Calculated properties

an O vacancy in amorphous In-Sc oxide (In:Sc = 5:1), mean over sites, Fermi level at the conduction band minimum, against ½O2
functional: HSE06 (relaxed in HSE06)
remark: a learned potential made the glass; not checked against measurements
formation energy at charge +2: 2.76 eV

ZnF2(101), reaction Zn(acac)* + F* + Hacac(g) → Zn(acac)2* + HF(g) at a top Zn atom (originally bonded to 5 F), 1.32 nm² cell
functional: rev-vdW-DF2//r2SCAN+rVV10
remark: not checked against measurements; a state may be metastable
reaction energy of ligand uptake: -0.08 eV

2H-MoS2 (P63/mmc) with Re on 3.12% of the Mo sites (5.8×10²⁰ cm⁻³), bulk layered crystal, periodic array of neutral dopants, at the undoped r2SCAN+rVV10 lattice, no spin-orbit coupling
functional: r2SCAN on r2SCAN+rVV10 geometries
remark: the same calculation in HSE06 missed its lab check
calculated change in Eg on adding as many electrons to the undoped host in jellium: -0.003 eV

amorphous InGaZnO4, O atom (neighbours In at 2.06 Å (which has 4 O), In at 2.07 Å (4 O), In at 2.17 Å (6 O); 2.48 Å from the defect) at an O vacancy (charge +2; the missing O was bonded to 3 In; nearest metals In at 2.1 Å, In at 2.2 Å, In at 2.4 Å, Ga at 3.2 Å and In at 3.3 Å), 1 eV broadening, energy scale calibrated to ZnO's measured peak
functional: r2SCAN with half a core hole
remark: such values missed their lab check; a learned potential made the glass
O K-edge XANES onset energy at σ = 0.25 Mb: 531.02 eV
intensity-weighted mean energy of the O K-edge absorption (528–548 eV): 538.05 eV
energy of the 1st of 3 peaks in the oxygen K-edge X-ray absorption spectrum: 533.0 eV
hν at the 2nd of 3 O K-edge absorption maxima: 536.2 eV
O K-edge XANES peak position (peak 3 of 3): 541.0 eV